Within r²SCAN, a Zn atom (bonded to 5 O; to 4 O without the defect; 3.62 Å from the defect) at an O vacancy with one H 2.8 Å away (charge -1; as H on metal; the missing O was bonded to 1 Ga and 2 Zn; the metals nearest to the vacant site are Zn at 1.5 Å, Ga at 1.6 Å, Zn at 1.9 Å, Zn at 3.2 Å and Zn at 3.5 Å) in amorphous gallium zinc oxide with an atomic Ga:Zn ratio of 1:5 (remark: such values missed their lab check; a learned potential made the glass; metals trap two of the electrons, and in HSE06 such forms are almost never as stable as charge +1; the sign means little, as η is near 1) is found to have a quadrupole coupling C_Q of ⁶⁷Zn of 19.1 MHz and a field-gradient asymmetry η of 0.93.
A Zn atom (bonded to 4 O; 2.62 Å from the defect) at an O vacancy holding two H (charge +2; as one H on metal and a hydroxyl; the missing O was bonded to 1 Ga and 3 Zn; nearest metals Ga at 1.7 Å, Zn at 2.1 Å, Zn at 2.3 Å, Zn at 2.9 Å and Ga at 3.4 Å) in amorphous gallium zinc oxide with an atomic Ga:Zn ratio of 1:2 was studied in HSE06 on r²SCAN geometries (remark: such values missed their lab check; a learned potential made the glass), where its quadrupole coupling C_Q of ⁶⁷Zn equals 25.6 MHz.
A Zn atom (neighbours O at 1.91, 1.94 and 1.96 Å; H at 1.67 Å; nearest metal Zn at 2.76 Å; 1.67 Å from the defect) at interstitial H (charge -1; as H on metal; nearest metals Zn at 1.7 Å, Zn at 1.7 Å, Zn at 1.9 Å, Zn at 3.1 Å and Zn at 3.2 Å) in amorphous indium zinc oxide with an atomic In:Zn ratio of 1:5 was studied in HSE06 on r²SCAN geometries (remark: such values missed their lab check; a learned potential made the glass; usually not the lowest form at this charge; the sign means little, as η is near 1), where its quadrupole coupling C_Q of ⁶⁷Zn equals 12.5 MHz and its field-gradient asymmetry η equals 0.97.